Q: What does DFT (r2SCAN) give for Mg$_{2}$Rh$_{3}$Sn intermetallic (space group P$\bar{3}$m1, #164)?
A: The unscreened intraband plasma energy is 4.52 eV, the lowest of the three principal unscreened plasma energies is 3.78 eV, the energy of the lowest-lying plasmon is 17.48 eV, the LSPR quality factor −ε′/ε″ (λ = 633 nm) is 0.12, the solar absorptance of an opaque sample is 43 % and the luminous transmittance T$_{lum}$ for a 10 nm thin film is 26 %.

Task: estimate the DFT (r2SCAN) result for LaPtCuIn$_{2}$ intermetallic (space group P4/nmm, #129).
Answer: Drude plasma energy ħΩ_p 4.65 eV, rms electron group velocity at E$_{F}$ 5.16 ×10⁵ m/s, ρλ 12.7 ×10⁻¹⁶ Ω m², smallest intraband plasma frequency 3.45 eV, largest intraband plasma frequency 5.15 eV and resistivity × MFP along the best axis 10.3 ×10⁻¹⁶ Ω m²

Task: estimate the DFT (r2SCAN) result for Cr$_{4}$Fe intermetallic (space group C2/m, #12).
Answer: nearest-neighbour Cr–Cr distance 2.47 Å and nearest-neighbour bond length d(Cr–Fe) 2.51 Å

Task: estimate the r2SCAN+rVV10 result for Na2SrUTe4 (space group I-4m2).
Answer: m*$_{DOS}$ (electrons) 6.0 m_0, N$_{c}$ at room temperature 3.7e+20 cm⁻³, spacing of the two lowest conduction bands in the spin channel of the CBM 0.36 eV, hole mass 4.2 m_0, valence-band density-of-states effective mass 3.4 m_0 and effective density of states in the valence band at room temperature 1.6e+20 cm⁻³

Q: What does DFT (r2SCAN) give for tin niobium sulfide (SnNb$_{3}$S$_{6}$) (space group P6$_{3}$/mcm, #193)?
A: The shear modulus is 44.3 GPa, the Young's modulus of elasticity is 108 GPa, the negative ratio of transverse to axial strain is 0.22, the density ρ is 4.60 g/cm3, the bulk modulus under hydrostatic loading is 61.3 GPa and the A^U is 0.78.
In experiments on SnNb3S6 (hexagonal, Sn-intercalated NbS2), the density is 4.707 g/cm³ (calculated from X-ray cell).

Task: estimate the r2SCAN+rVV10 result for sodium cerium actinium selenide (Na$_{3}$CeAc$_{2}$Se$_{6}$) (space group C2/m, #12).
Answer: hull distance 5 meV atom⁻¹, energy of cohesion 4.61 eV atom⁻¹, density ρ 5.40 g/cm3 and ΔE$_{f}$ with SOC -1.976 eV atom⁻¹

Q: What does r2SCAN+rVV10 give for Ba2NiBi5 (space group I4mm)?
A: The imaginary dielectric function ε$_{2}$ (interband only) at 3 eV is 7.8 and the imaginary dielectric function ε$_{2}$ (interband only) at 5 eV is 5.4.

Q: What does DFT (r2SCAN) give for ScPd$_{8}$Ag$_{2}$ intermetallic (space group C2/m, #12)?
A: The computed band gap E$_{g}$ is 0.00 eV.

Task: estimate the DFT (r2SCAN) result for TaNb$_{14}$Pd intermetallic (space group Cmmm, #65).
Answer: electronic density of states N(E$_{F}$) with SO coupling 1.07 per eV per atom

Q: What does DFT (r2SCAN) give for Na3TlF7 (space group Cm)?
A: The net spin moment with SOC is 1.00 μB per formula unit.

Q: What does DFT (r2SCAN) give for BaZnIn$_{4}$ intermetallic (space group Cmcm, #63)?
A: The unscreened intraband plasma energy is 4.61 eV, the lowest of the three principal unscreened plasma energies is 3.83 eV, the energy of the lowest-lying plasmon is 10.64 eV, the LSPR quality factor −ε′/ε″ (λ = 633 nm) is 0.83, the solar absorptance of an opaque sample is 26 % and the luminous transmittance T$_{lum}$ for a 10 nm thin film is 20 %.

Task: estimate the r2SCAN+rVV10 result for lanthanum yttrium actinium selenide (LaY$_{2}$AcSe$_{4}$) (space group P2/m, #10).
Answer: real part of the dielectric constant at a wavelength of 633 nm -4.0 and ε$_{2}$ at 633 nm 2.8

Q: What does DFT (r2SCAN) give for CrMn$_{2}$Co intermetallic (space group Fm$\bar{3}$m, #225)?
A: The average QTAIM charge of Cr is 0.25 e, the average QTAIM charge of Mn is 0.18 e and the average QTAIM charge of Co is -0.60 e.

Task: estimate the DFT (r2SCAN) result for Ba2PbCeO6 (space group R-3).
Answer: m*$_{DOS}$ (electrons) 23 m_0, N$_{c}$ at room temperature 2.8e+21 cm⁻³, gap to the next-higher conduction band 0.04 eV, hole mass 1.4 m_0, valence-band density-of-states effective mass 7.3 m_0 and effective density of states in the valence band at room temperature 5e+20 cm⁻³

Q: What does r2SCAN+U+rVV10 give for manganese tin iodide (MnSn$_{2}$I$_{6}$) (space group P$\bar{3}$1m, #162)?
A: The hull distance is 10 meV atom⁻¹, the density ρ is 5.01 g/cm3 and the ΔE$_{f}$ with SOC is -0.602 eV atom⁻¹.

Task: estimate the r2SCAN+rVV10 shifted to the HSE06 gap result for KBr$_{2}$Cl (space group Cm, #8).
Answer: refractive index n (λ → ∞) 1.99, electronic contribution to the dielectric constant 3.94, index of refraction at 589 nm 2.11, long-wavelength Δn 0.996, birefringence at a wavelength of 589 nm 1.231 and direct absorption edge (α = 1 μm⁻¹) 3.49 eV